When the CoSi (111)/Ge2As2Te5 (0001) contact is calculated with r²SCAN+rVV10 with HSE06 band edges (remark: this method failed a lab check: a barrier's change between two metals on one substrate), the Schottky barrier to the conduction band is 0.214 eV and the Schottky barrier to the valence band is 0.237 eV.
We ran r²SCAN+rVV10 with HSE06 band edges on the MgCu2 (110)/MgB7 (010) contact (remark: this method failed a lab check: a barrier's change between two metals on one substrate) and found that its Schottky barrier to the conduction band is 1.06 eV and its Schottky barrier to the valence band is 1.10 eV.
When the HfW2 (110)/cubic GaN (110) contact is calculated with r²SCAN+rVV10 with HSE06 band edges (remark: this method failed a lab check: a barrier's change between two metals on one substrate), the Schottky barrier to the conduction band is 0.963 eV and the Schottky barrier to the valence band is 2.04 eV.
We ran r²SCAN with HSE06 band edges on the interface between CoSi and Si (111) and found that its Schottky barrier to the conduction band is 0.517 eV and its Schottky barrier to the valence band is 0.602 eV. When CoSi on Si is measured, the Schottky barrier for electrons is 0.68 eV (n-type) and the Schottky barrier for holes is 0.38 eV (p-type).
When Imm2 Cu2GeTe3(101) on C2/c SrSiO3(10-1) is calculated with r²SCAN+rVV10 with HSE06 band edges (remark: this method failed a lab check: a barrier's change between two metals on one substrate), the Schottky barrier to the conduction band is 2.69 eV and the Schottky barrier to the valence band is 3.77 eV.
We ran r²SCAN+rVV10 with HSE06 band edges on the Cu2SnTe3 (010)/Cu2CdGeTe4 (110) contact (remark: this method failed a lab check: a barrier's change between two metals on one substrate) and found that its Schottky barrier to the conduction band is 0.0385 eV and its Schottky barrier to the valence band is 0.487 eV.
When P42/mnm CoGa3(100) on F-43m CdTe(110) is calculated with r²SCAN+rVV10 with HSE06 band edges (remark: this method failed a lab check: a barrier's change between two metals on one substrate), the Schottky barrier to the conduction band is 0.282 eV and the Schottky barrier to the valence band is 1.01 eV.
We ran r²SCAN+rVV10 with HSE06 band edges on the TaC (100)/CaO (100) contact (remark: this method failed a lab check: a barrier's change between two metals on one substrate) and found that its Schottky barrier to the conduction band is 1.56 eV and its Schottky barrier to the valence band is 3.75 eV.
We ran r²SCAN+rVV10 with HSE06 band edges on Fm-3m Rh(111) on Cmce LaOS(110) (remark: this method failed a lab check: a barrier's change between two metals on one substrate) and found that its Schottky barrier to the conduction band is 2.51 eV and its Schottky barrier to the valence band is 0.00593 eV.
When 4H-SiC with an amorphous Si0.9Dy0.1O1.95 overlayer is calculated with r²SCAN with hybrid band edges (remark: a learned potential made the glass; this method failed a lab check: barrier for electrons; 4f levels left out), the electron barrier height is 2.46 eV.
When PdTe2/1L-arsenene is calculated with r²SCAN+rVV10 with HSE06 band edges (remark: this method failed a lab check: a barrier's change between two contacts, against spectra), the Schottky barrier to the conduction band is 0.980 eV and the Schottky barrier to the valence band is 1.13 eV.
We ran r²SCAN+rVV10 with HSE06 band edges on the HfN (100)/Cu2ZnGeS4 (001) contact (remark: this method failed a lab check: a barrier's change between two metals on one substrate) and found that its Schottky barrier to the conduction band is 1.02 eV and its Schottky barrier to the valence band is 0.638 eV.
We ran r²SCAN+rVV10 with HSE06 band edges on the Cu (110)/V2MoO8 (010) contact (remark: this method failed a lab check: a barrier's change between two metals on one substrate) and found that its Schottky barrier to the conduction band is -0.102 eV and its Schottky barrier to the valence band is 2.05 eV.
When Al(111) on BeAl2O4(100) (olivine structure) is calculated with r²SCAN+rVV10 with HSE06 band edges, the Schottky barrier to the conduction band is 4.09 eV.
We ran r²SCAN+rVV10 with HSE06 band edges on Pnma NiSi(001) on Pm-3m KHgF3(100) (remark: this method failed a lab check: a barrier's change between two metals on one substrate) and found that its Schottky barrier to the conduction band is -0.0724 eV and its Schottky barrier to the valence band is 2.24 eV.
When the interface between Gd and BP (001) is calculated with r²SCAN with HSE06 band edges (remark: this method failed a lab check: a barrier's change between two contacts on one III–V crystal; this method failed a lab check: a barrier's change between two nitrides or other such compounds on Si or Ge; 4f levels left out), the Schottky barrier to the conduction band is 0.778 eV and the Schottky barrier to the valence band is 1.17 eV.
We ran r²SCAN+rVV10 with HSE06 band edges on the Pt (111)/NiBr2 (0001) contact (remark: this method failed a lab check: a barrier's change between two metals on one substrate) and found that its Schottky barrier to the conduction band is 1.35 eV and its Schottky barrier to the valence band is 1.93 eV.
We ran r²SCAN+rVV10 with HSE06 band edges on the Cr2AlC (0001)/Cu2CdSiTe4 (110) contact (remark: this method failed a lab check: a barrier's change between two metals on one substrate) and found that its Schottky barrier to the conduction band is 0.524 eV and its Schottky barrier to the valence band is 0.616 eV.
When the Ir (111)/BaMg2As2 (0001) contact is calculated with r²SCAN+rVV10 with HSE06 band edges (remark: this method failed a lab check: a barrier's change between two metals on one substrate), the Schottky barrier to the conduction band is 0.356 eV and the Schottky barrier to the valence band is 1.22 eV.
We ran r²SCAN with HSE06 band edges on the interface between Lu and AlSb (001) (remark: this method failed a lab check: a barrier's change between two contacts on one III–V crystal; this method failed a lab check: a barrier's change between two nitrides or other such compounds on Si or Ge) and found that its Schottky barrier to the conduction band is 0.826 eV and its Schottky barrier to the valence band is 0.745 eV.
We ran r²SCAN+rVV10 with HSE06 band edges on the Ti2InN (0001)/Cu3TaTe4 (110) contact (remark: this method failed a lab check: a barrier's change between two metals on one substrate) and found that its Schottky barrier to the conduction band is 0.590 eV and its Schottky barrier to the valence band is 1.04 eV.
We ran r²SCAN+rVV10 with HSE06 band edges on the Al (100)/Ba2ZrO4 (001) contact (remark: this method failed a lab check: a barrier's change between two metals on one substrate) and found that its Schottky barrier to the conduction band is 1.20 eV and its Schottky barrier to the valence band is 3.41 eV.
When the LaPd3 (111)/SnS (100) contact is calculated with r²SCAN+rVV10 with HSE06 band edges (remark: this method failed a lab check: a barrier's change between two metals on one substrate), the Schottky barrier to the conduction band is 0.527 eV and the Schottky barrier to the valence band is 0.702 eV.
We ran r²SCAN+rVV10 with HSE06 band edges on the Nb3Au (100)/Cs2S (100) contact (remark: this method failed a lab check: a barrier's change between two metals on one substrate) and found that its Schottky barrier to the conduction band is 1.20 eV and its Schottky barrier to the valence band is 2.02 eV.